First-principles data

The band of the Si-N stretch of NH2 bonded to Si (one mode per cell) at the reacting site after the step N-H* + SiH3(NiPr2) → N-SiH3* + HNiPr2 on β-Si3N4(0001) surface terminated with 6.0 NH2 and 6.0 NH per nm² (1.5 nm² cell) was studied in PBEsol (remark: not checked against measurements; the product may have lower forms), where its IR intensity per cell with the field normal to the surface equals 17 km/mol.
Within HSE06, Zr on La's site next to a vacancy of O in hexagonal La2O3 (P-3m1) (charge -2, spin 3/2, on the O site with 4 La at a mean 2.39 Å, about C3v symmetry, nucleus: O with 5 La at 2.44 to 2.80 Å, 5.24 Å from the atom with the most spin, mean of 3 alike) is found to have a smallest-magnitude principal value of the ¹⁷O hyperfine tensor of 0.80 MHz, a ¹⁷O principal hyperfine coupling constant (middle by magnitude) of 0.88 MHz, a largest-magnitude principal value of the ¹⁷O hyperfine tensor of 1.29 MHz and a core-polarization contribution to the ¹⁷O isotropic hyperfine coupling constant of -0.18 MHz.
the reaction H2* → 2 H* on I-precovered (4.9 nm⁻²), Al/Ir-terminated IrAl(110) (1.02 nm² cell) was studied in rev-vdW-DF2 (remark: not checked against measurements; it may split as it lands), where its ΔE_rxn (species adsorbed separately) equals -0.57 eV.
acetic acid adsorbed on hydroxylated monoclinic ZrO2(-111), with 2.3 terminal OH, 2.3 bridging OH and 2.3 H2O per nm² (coverage 0.75 per nm², intact) was studied in r2SCAN+rVV10 (remark: not checked against measurements; at best metastable, as a reacted form is lower in r2SCAN+rVV10), where its Ead (negative values indicate attraction to the surface) equals -1.46 eV.
Within r2SCAN, an In atom (bonded to 5 O; to 6 O without the defect; 2.72 Å from the defect) at an O vacancy (charge +2; the missing O was bonded to 4 In; nearest metals In at 2.3 Å, In at 2.5 Å, In at 2.5 Å, In at 2.7 Å and In at 3.7 Å) in In2O3 in the amorphous phase (remark: such values missed their lab check, which had only other elements; a learned potential made the glass; the sign means little, as η is near 1) is found to have a ¹¹⁵In NQCC (C_Q) of -249 MHz and an electric field gradient asymmetry parameter of 0.97.
Within DD-r2SCAN, the carbon–potassium complex (C_O–K_i) in alpha-quartz silica (in its lowest form at each charge) (remark: depends on the cell's size; not checked against measurements) is found to have a defect relaxation volume in charge state +1 at EF = E_VBM of 42.3 Å³ and a relaxation volume (charge state +1, electron reservoir at the CBM) of 62.9 Å³.
gaseous Zr(NHMe)(NMe2)3 (name: tris(dimethylamido)(methylamido)zirconium) was studied in ωB97X-D3(BJ), where its shortest center-to-ligand Zr-N distance equals 2.039 Å, its longest centre–ligand distance r_max(Zr–N) equals 2.057 Å, its smallest nitrogen–zirconium–nitrogen angle equals 108 deg and its maximum N–Zr–N valence angle equals 111 deg.
dissociation of adsorbed Si3H8 into adsorbed SiH3SiH2 and SiH3 on the Si-terminated (112) surface of tetragonal MoSi2 carrying 6.5 Br atoms per nm² (1.24 nm² cell) was studied in harmonic transition-state theory on RPBE//rev-vdW-DF2 (remark: the surface itself rearranges; the layer rearranges into a higher form than its reference, and a lower one may exist; the layer has a lower arrangement that the search missed; the barrier may be too high, as the path starts above the reactants' lowest state), where its log10 of the site-normalized backward rate constant in s⁻¹ at unit coverages, 300 °C equals -1.9.
AlHBr adsorbed on the ZrAl3(110) surface, D0₂₃ structure, Al-terminated was studied in rev-vdW-DF2, where its net Bader charge of the adsorbate equals -0.70 e, its work function change upon adsorption at one adsorbate per 1.47 nm² equals 0.37 eV and its highest-frequency harmonic mode of the adsorbate equals 1238 cm-1.
An O atom (bonded to 4 In at 2.14 to 2.38 Å) in amorphous In-Ga-Zn-O (In:Ga:Zn = 2:1:1) (defect-free, quenched sample 8) was studied in HSE06 on r2SCAN geometries (remark: such values missed their lab check; a learned potential made the glass), where its ¹⁷O C_Q equals 2.95 MHz.
H3PO4-mediated Si–N bond cleavage in the SiF3-N(SiH3)2 cluster model of SiN_x in water (2 further explicit waters, etchant at 1 mol/L, associative path) was studied in ωB97M-V/SMD//B3LYP-D4 (remark: this method missed its lab check; ωB97M-V's Si-N barriers are far below those from measured etch rates), where its gas-phase electronic energy component of the Gibbs free energy of activation at 25 °C equals -87.0 kJ mol⁻¹, its implicit solvation contribution to the free energy barrier at 25 °C equals 69.1 kJ mol⁻¹, its zero-point vibrational energy (ZPVE) contribution to the Gibbs energy of activation at 25 °C equals 3.0 kJ mol⁻¹, its thermal contribution to the activation enthalpy (excluding zero-point energy) at 25 °C equals 2.9 kJ mol⁻¹ and its entropic contribution (−TΔS‡) to the Gibbs free energy of activation at 25 °C equals 49.0 kJ mol⁻¹.
Within LAK ΔSCF on r2SCAN geometries, a Zn atom (neighbours O at 1.91, 1.94, 1.98 and 2.15 Å; nearest metal Zn at 2.89 Å; 2.56 Å from the defect) at interstitial H (charge +1; as a hydroxyl; nearest metals Ga at 2.3 Å, Zn at 2.6 Å, Zn at 2.6 Å, Ga at 3.1 Å and Zn at 3.1 Å) in amorphous Ga-Zn oxide (Ga:Zn = 2:1) (remark: not checked against measurements; a learned potential made the glass; without the cell's charged background, about 0.2 eV higher per unit of positive charge) is found to have a Zn 2p core-level binding energy shift relative to the Zn average in the defect-free film of 0.19 eV.